Simulation summary

Compound, Symmetry, Theory, Volume [Å³ per atom]
hafnium selenide (Hf2Se), P63/mmc, LAK, 21.5